1. (100) NbPd surface in No. 12, slab thickness = 18.1 Å: MS1 vacuum work function 4.25 eV
2. SbGaSe2Te, Br substituting for Se (2-fold site) in a sheet, 1 in 8: r2SCAN (remark: doubtful) vacuum work function 4.84 eV
3. (11-20) NbMoRuC surface in No. 187, slab thickness = 6.0 Å: PBEsol vacuum work function 4.14 eV
4. (10-11) Pd3S2 surface in No. 155, slab thickness = 8.7 Å: r2SCAN vacuum work function 4.89 eV
5. (100) TiNb5 surface in No. 65, slab thickness = 9.2 Å: HSE06 vacuum work function 4.69 eV
6. (10-10) RuIr3 surface in No. 194, slab thickness = 9.4 Å: r2SCAN vacuum work function 5.48 eV
7. Ir5Co in P-62m, (10-10) surface, 4.0 Å film: r2SCAN (remark: not the ground state) vacuum work function 5.14 eV
8. TaNbNi in Fddd, (100) surface, 5.0 Å film: HSE06 vacuum work function 4.24 eV